{"compound": "KF", "space_group": "Pm-3m", "system": "(110) surface, 6.7 Å film", "method": "DFT-PBEsol", "electron affinity [eV]": 0.74}
{"compound": "TaPd", "space_group": "P4/nmm", "system": "Ca substituting for Ta, 1 in 16", "method": "r2SCAN+SOC", "substitution energy [eV]": 1.20}
{"compound": "Ga3Al4N7", "space_group": "Cm", "system": "Zn substituting for Ga (site 1 of 3), 1 in 6", "method": "DFT (r2SCAN)", "lattice constant a [Å]": 13.70, "lattice constant b [Å]": 3.120, "lattice constant c [Å]": 7.679, "mean distance from the doped site to its 4 nearest neighbours [Å]": 2.001, "change in volume per atom [%]": 0.366}
{"compound": "YAg4Al8", "space_group": "C2/m", "system": "neutral silver-site vacancy, 26-atom simulation cell, with respect to the elemental phases", "method": "SCAN", "remark": "doubtful: it includes the strain energy of another functional's geometry", "defect formation energy [eV]": 0.55}
{"compound": "Hf5CuSb3", "space_group": "P63/mcm", "system": "neutral Hf-on-Sb antisite, 36-atom cell, from the pure elements", "method": "DFT (r2SCAN)", "defect formation energy [eV]": 1.87}
{"compound": "Zr2RuPt3Si4", "space_group": "P-4m2", "system": "neutral ruthenium-on-platinum antisite (4-fold site), 30-atom supercell", "method": "DFT (r2SCAN)", "density of states within about 0.4 eV of the Fermi level [states/eV per atom]": 0.461}
{"compound": "D022 vanadium trialuminide", "space_group": "I4/mmm", "system": "ruthenium replacing aluminum (site 2 of 2), sublattice concentration 1/27", "method": "DFT (r2SCAN)", "density of states within about 0.4 eV of the Fermi level [states/eV per atom]": 0.478}
{"compound": "GeSiCSn", "space_group": "Pmm2", "system": "(010)-oriented surface, d_slab = 16.9 Å", "method": "r2SCAN+D3(BJ)", "work function [eV]": 4.59}
{"compound": "SrScCuTe3", "space_group": "Cmcm", "method": "GAM", "remark": "doubtful: it includes the strain energy of another functional's geometry", "energy of formation [eV/atom]": -0.69}
{"compound": "TaNiAl2", "space_group": "P4/mmm", "system": "(110)-oriented surface, d_slab = 10.0 Å", "method": "TASK", "density of states within about 0.2 eV of the Fermi level [states/eV per atom]": 0.401}
{"compound": "LaSc2BiO6", "space_group": "Pmm2", "system": "antimony replacing bismuth, sublattice concentration 1/4", "method": "PET-OMat-S (machine-learned potential)", "substitution energy [eV]": -0.32}
{"compound": "SnSi5C3Ge3", "space_group": "Pmm2", "method": "r2SCAN+SOC", "density of states within about 0.4 eV of the Fermi level [states/eV per atom]": 0.076}